Simulation summary

β-Si3N4(0001) with 6.0 NH2 and 6.0 NH per nm², band of the rock of CH3 bonded to N (mixed with the antisymmetric N-C stretch of CH3 bonded to N; the 2nd highest in wavenumber of 4 such; 3 modes per cell) at the reacting site after the step N-H* + HfCp(NMe2)3 → N-Hf(C5H5)(NMe2)2* + HNMe2, 1.5 nm² cell | rev-vdW-DF2 (remark: not checked against measurements; the product may have lower forms) | IR intensity per cell from the dynamic dipole normal to the surface 4.0 km/mol
monoclinic ZrO2 (space group P21/c), Si on Zr's site, net spin 1 μB at charge -1 and 0 μB at charge -2 | DD-r2SCAN (remark: a lower electronic state was found; such barriers missed their lab check, and real ones can be far lower) | classical electron trapping barrier from configuration-coordinate potential energy curves, defect charge -1 before capture 0.05 eV | ΔEb for e⁻ capture (Marcus), initial charge state -1 0.07 eV
near-interfacial V_O in an amorphous HfO2/InGa3Zn2O8 bilayer, both layers amorphous, 3.0 Å into the amorphous HfO2 from interface 2, at a site bonded to 3 Hf | HISS (remark: one site in one model; one charge is only metastable; the same calculation in HSE06 missed its lab check) | +1/0 trap level above the valence band edge of amorphous InGa3Zn2O8 4.43 eV
α-Al<sub>2</sub>O<sub>3</sub> (space group R-3c, No. 167), Bi atom occupying an Al lattice site, most stable geometry for each charge state | DD-r2SCAN (remark: not checked against measurements) | (+1/0) defect level above the top of the valence band 3.92 eV | pressure dependence of the (+1/0) level above EV, d(ET − EV)/dP 14 meV/GPa | ∂(E_CBM − ε(+1/0))/∂P 36 meV/GPa
gaseous SnH(NH2)2, name: diamidohydridotin | ωB97X-D3(BJ) | Hirshfeld spin population per amido ligand (lowest value) 0.12 | highest Hirshfeld fragment spin population among the amido ligands 0.17
(101)-oriented α-cristobalite SiO2 with a single-silanol surface concentration of 4.9 × 10¹⁴ cm⁻², F atom (bonded to Ga; accepting an H bond from O; one of 2 alike) of intact adsorbed GaF3, coverage 0.61 per nm² | r2SCAN on r2SCAN+rVV10 geometries | Bader charge on F in the ground state -0.73 e | final-state Bader charge of F, including the core-hole charge 0.04 e | ΔN_Bader of the adsorbate (core-hole state minus ground state, overestimates charge transfer) 0.12
gaseous SnH2F, name: fluorodihydridotin | ωB97M-V//ωB97X-D3(BJ) | cation relaxation energy (E_relaxed − E_neutral geometry) -1.02 eV | E(anion//anion) − E(anion//neutral) -0.56 eV
H adsorbed on the Co/Si-terminated CoSi(100) surface with 12.8 preadsorbed Si atoms per nm², 1.56 nm² cell | optB88-vdW//rev-vdW-DF2 (remark: the same calculation in rev-vdW-DF2 missed its lab check on clean surfaces) | H2(g)-referenced formation energy -0.62 eV
CH2C(a) → CHC(a) + H(a) on CoAl(110)-Al/Co | r2SCAN+rVV10//rev-vdW-DF2 (remark: not checked against measurements; the slab's lower magnetic state isn't used) | reaction energy with each species adsorbed separately -0.06 eV
gaseous Mo(CO)5(OH2)⁺, doublet, cation of: aquapentacarbonylmolybdenum | ωB97X-D3(BJ) | zero-point energy 1.783 eV
the reaction Al(CH3)(Cp)* → Al(CH3)* + (Cp)* on Al/Rh-terminated RhAl(110) | RPBE//rev-vdW-DF2 | energy barrier for the surface reaction from the adsorbed initial state 0.18 eV
4H-SiC, point defect Mn_Si, 4H polytype, quasi-cubic (k) Si site, charge -2, 5 unpaired electrons, no free-carrier scattering, 1e20 defects/cm³ | r2SCAN + T-matrix and Boltzmann transport (remark: this method missed its lab check on dopants that give free carriers; the defect's scattering is probably a little low; leaves out scattering by the defect's spin or reorientation) | average phonon-defect scattering rate at 2 THz due to force-constant changes only 0.11 ns⁻¹ | average phonon-defect scattering rate at 3 THz due to force-constant changes only 0.56 ns⁻¹ | average phonon-defect scattering rate at 4 THz due to force-constant changes only 2.0 ns⁻¹ | average phonon-defect scattering rate at 6 THz due to force-constant changes only 26 ns⁻¹ | average phonon-defect scattering rate at 8 THz due to force-constant changes only 150 ns⁻¹ | average phonon-defect scattering rate at 12 THz due to force-constant changes only 86 ns⁻¹
In-Ga-Zn oxide (amorphous, 2:2:1 metal atomic ratio), O atom (bonded to 2 In, 1 Ga and 1 Zn; 3.12 Å from the defect) at interstitial H (charge -1; as a hydroxyl; nearest metals Ga at 2.3 Å, In at 2.6 Å, In at 2.7 Å, Ga at 2.7 Å and In at 2.9 Å) | r²SCAN (remark: such values missed their lab check; a learned potential made the glass; the structure isn't a minimum in HSE06; metals trap two of the electrons, and in HSE06 such forms are almost never as stable as charge +1) | ¹⁷O NMR quadrupolar coupling parameter C_Q -1.38 MHz | asymmetry parameter η of the electric field gradient tensor 0.46
In-Ga-Zn oxide (amorphous, 4:2:3 metal atomic ratio), In atom (neighbours O at 2.05, 2.06, 2.16, 2.25, 2.37 and 2.51 Å; nearest metal Zn at 3.24 Å; 2.63 Å from the defect) at interstitial H (charge +1; as a hydroxyl; nearest metals Ga at 2.5 Å, In at 2.5 Å, In at 2.6 Å, Ga at 2.7 Å and In at 2.8 Å) | HSE06 on r2SCAN geometries (remark: such values missed their lab check, which had only other elements; a learned potential made the glass) | nuclear quadrupole interaction constant C_Q(¹¹⁵In) -366 MHz | asymmetry parameter η of the electric field gradient tensor 0.71
clean W(110), reaction MoCl5 → MoCl5* (between the inhibitors) at a full inhibitor layer of 1-hexene (bound by BuCHCH2 → C6H11* + ½ H2; 3.4 per nm²), 1.48 nm² cell | r2SCAN+rVV10 (remark: not checked against measurements; the adsorbed precursor is ionized, so this holds only at about one per cell; the inhibitors move aside, over an unknown barrier; the top may be a constrained point on the way into the layer) | reaction barrier from the adsorbed state 0.71 eV
amorphous InGaZnO4 with a low mass density of 5.24 g cm⁻³, O atom (neighbours Ga at 1.86 Å (which has 3 O), Zn at 1.87 Å (4 O), In at 2.06 Å (6 O); 2.84 Å from the defect) at an O vacancy (charge 0; the missing O was bonded to 1 In, 1 Ga and 1 Zn; nearest metals Ga at 1.4 Å, Zn at 1.8 Å, In at 2.2 Å, Zn at 3.0 Å and In at 3.5 Å) | r2SCAN with a full core hole (remark: such values missed their lab check; a learned potential made the glass) | ΔE_onset (O K-edge XAS, relative to the same atom without the defect) -0.41 eV | shift in the center of gravity of the O K-edge absorption relative to the same atom without the defect 0.00 eV
wurtzite ZnO(0001) surface hydroxylated with 5.6 OH/nm² at bridging sites, RuO4 adsorbed, 1.08 nm² cell | HSE06-D3(BJ)//r2SCAN+rVV10 (remark: not checked against measurements; includes a rearrangement of the surface; the polar slab has an unscreened field) | non-dissociative adsorption energy (negative if bound) -0.98 eV
reaction Ta(Cp)* → Ta(cyclo[CCHCHCHCH])* + H* on Al-terminated Al3Ta(110) | optB88-vdW//rev-vdW-DF2 (remark: this method puts whole depositions too far uphill) | reaction energy with each species adsorbed separately 0.79 eV
electron-impact cracking of GaF2Br gas to GaFBr⁺ + F + 2e⁻ | CCSD(T)//ωB97X-D3(BJ) (remark: not checked against measurements) | thermochemical threshold at 0 K 13.64 eV
AlMe3 adsorbed on GaN(0001), with three F for every four top Ga atoms, coverage 0.95 per nm², intact | HSE06-D3//r2SCAN+rVV10 (remark: not checked against measurements; the slab has an unscreened polarization field; counts from the monomer, though the vapour can be largely dimers; at best metastable, as a reacted form is lower in r2SCAN+rVV10; a bond of the surface opens) | energy of adsorption, negative when adsorption is favorable -3.67 eV
reaction Mo(N(CH3)2)4* → Mo(N(CH3)2)3* + N(CH3)2* on Si-terminated tetragonal MoSi2(112) precovered with 3.6 N(CH3)2 per nm², 1.65 nm² cell | RPBE//rev-vdW-DF2 (remark: the clean surface's value is doubtful; DFT didn't follow the whole path; it binds differently on the clean surface) | change in apparent activation energy relative to the clean surface, both measured from the gas phase 6.17 eV
SiH3(NMe2) adsorbed on bare anatase TiO2(101), coverage 0.86 per nm², intact | r2SCAN+rVV10 | shortest N-Ti bond length between adsorbate and surface 2.36 Å | largest change in Si-N bond length on adsorption 0.071 Å | largest change in C-N bond length on adsorption 0.035 Å | largest change in Si-H bond length on adsorption -0.012 Å
a 3-atom Au cluster on Co(0001), lowest form found, unreacted with the surface | r2SCAN+rVV10 (remark: this method missed its lab check) | −E_form per atom of the adsorbed cluster, relative to isolated adatoms (positive = stable) 0.12 eV | ΔE for detaching one adatom to infinite separation on the surface 0.27 eV | E_form per atom (vs. bulk metal) 0.09 eV | Eb = (E_slab + n E_atom − E_cluster/slab)/n 3.73 eV
c-Si, point defect Pd_Si, with the pure elements as reservoirs | rev-vdW-DF2 with HSE06 band edges (remark: not checked against measurements) | defect formation energy at mid-gap 1.10 eV | energetically most favorable charge state, Fermi level halfway between VBM and CBM 0.00 e